Simulation summary

With ωB97M-V//ωB97X-D3(BJ), we obtain for the gas-phase dissociation As(NMe2) → As + NMe2 (remark: not checked against measurements; a ground state's spin is unsure) a bond dissociation energy at 0 K of 2.20 eV.
With B2GP-PLYP-D3(BJ)//ωB97X-D3(BJ), we obtain for the dissociation of gaseous B(NH2) into B and NH2 (remark: not checked against measurements) a bond dissociation energy at 0 K of 5.51 eV.
With PBE0-D3(BJ)//ωB97X-D3(BJ), we obtain for the gas-phase dissociation LuCl → Lu + Cl (remark: not checked against measurements; includes a large, rough spin-orbit shift; an atom's spin-orbit lowering may be too small) a bond dissociation energy at 0 K of 5.53 eV.
With PBE0-D3(BJ)//ωB97X-D3(BJ), we obtain for the gas-phase dissociation AlMe2(CH2SiMe3) → AlMe(CH2SiMe3) + CH3 (remark: not checked against measurements) a bond dissociation energy at 0 K of 3.39 eV.
Calculations on the unimolecular decomposition of PtOBr(g) to PtO(g) and Br(g) with B2GP-PLYP-D3(BJ)//ωB97X-D3(BJ) (remark: not checked against measurements; a ground state's spin is unsure) yield a bond dissociation energy at 0 K of 2.61 eV.
With r²SCAN-D4//ωB97X-D3(BJ), we obtain for the gas-phase dissociation HfCp2Cl2 → HfCpCl2 + Cp (remark: not checked against measurements) a bond dissociation energy at 0 K of 3.72 eV.
With ωB97M-V//ωB97X-D3(BJ), we obtain for the gas-phase dissociation Sc(SiH3)Cl2 → ScCl2 + SiH3 (remark: not checked against measurements) a bond dissociation energy at 0 K of 2.35 eV.
Calculations on the gas-phase dissociation Ni(NH2)2 → Ni(NH2) + NH2 with ωB97M-V//ωB97X-D3(BJ) (remark: not checked against measurements) yield a bond dissociation energy at 0 K of 3.29 eV.
With CCSD(T)//ωB97X-D3(BJ), we obtain for the unimolecular decomposition of CHFI(g) to CHF(g) and I(g) (remark: not checked against measurements) a bond dissociation energy at 0 K of 2.01 eV.
With B2GP-PLYP-D3(BJ)//ωB97X-D3(BJ), we obtain for the dissociation of gaseous Au(PH3) into Au and PH3 (remark: not checked against measurements) a bond dissociation energy at 0 K of 0.91 eV.
Calculations on the gas-phase dissociation iPr-fmd → CH3CHNCHNCH(CH3)2 + CH3 (parent molecule: the neutral radical of the N,N'-diisopropylformamidinato ligand) with PBE0-D3(BJ)//ωB97X-D3(BJ) (remark: not checked against measurements) yield a bond dissociation energy at 0 K of 1.22 eV.
Calculations on the gas-phase dissociation Sn(OEt) → Sn + OEt with r²SCAN-D4//ωB97X-D3(BJ) (remark: not checked against measurements; an atom's spin-orbit lowering may be too small; a structure keeps a stray imaginary mode) yield a bond dissociation energy at 0 K of 3.04 eV.
With ωB97M-V//ωB97X-D3(BJ), we obtain for the unimolecular decomposition of SiHFBr(g) to SiHF(g) and Br(g) (remark: not checked against measurements) a bond dissociation energy at 0 K of 2.48 eV.
Calculations on the unimolecular decomposition of WCl2Br2(g) to WCl2Br(g) and Br(g) with PBE0-D3(BJ)//ωB97X-D3(BJ) (remark: not checked against measurements) yield a bond dissociation energy at 0 K of 3.27 eV.
Calculations on the gas-phase dissociation HfEtCl → HfCl + C2H5 with B2GP-PLYP-D3(BJ)//ωB97X-D3(BJ) (remark: not checked against measurements; the spin-orbit correction may lower a closed shell slightly too much; spin-contaminated) yield a bond dissociation energy at 0 K of 2.95 eV.
With B2GP-PLYP-D3(BJ)//ωB97X-D3(BJ), we obtain for the gas-phase dissociation AlH(NHMe) → Al(NHMe) + H (remark: not checked against measurements) a bond dissociation energy at 0 K of 1.77 eV.
With B2GP-PLYP-D3(BJ)//ωB97X-D3(BJ), we obtain for the unimolecular decomposition of CHFClI(g) to CFClI(g) and H(g) (remark: not checked against measurements) a bond dissociation energy at 0 K of 3.96 eV.
Calculations on the gas-phase dissociation Mo(NtBu)(NMe2) → Mo(NtBu) + NMe2 with r²SCAN-D4//ωB97X-D3(BJ) (remark: not checked against measurements; a ground state's spin is unsure) yield a bond dissociation energy at 0 K of 3.81 eV.
With PBE0-D3(BJ)//ωB97X-D3(BJ), we obtain for the Ni–Br bond in gas-phase NiBr (remark: not checked against measurements; includes a large, rough spin-orbit shift) a bond dissociation energy at 0 K of 3.31 eV.
With ωB97M-V//ωB97X-D3(BJ), we obtain for the dissociation of gaseous Bi(SH) into Bi and SH (remark: not checked against measurements) a bond dissociation energy at 0 K of 2.30 eV.
With ωB97M-V//ωB97X-D3(BJ), we obtain for the unimolecular decomposition of Rh(O)H2(g) to Rh(O)H(g) and H(g) (remark: not checked against measurements) a bond dissociation energy at 0 K of 2.46 eV.
With PBE0-D3(BJ)//ωB97X-D3(BJ), we obtain for the gas-phase dissociation GaMe(NCO) → GaMe + NCO (remark: not checked against measurements) a bond dissociation energy at 0 K of 2.96 eV.
Calculations on the gas-phase dissociation LaMe2(OH) → LaMe(OH) + CH3 with CCSD(T)//ωB97X-D3(BJ) (remark: not checked against measurements) yield a bond dissociation energy at 0 K of 2.58 eV.
With r²SCAN-D4//ωB97X-D3(BJ), we obtain for the dissociation of gaseous Mo(PH3) into Mo and PH3 (remark: not checked against measurements; a species has a lower, rearranged form) a bond dissociation energy at 0 K of 0.20 eV.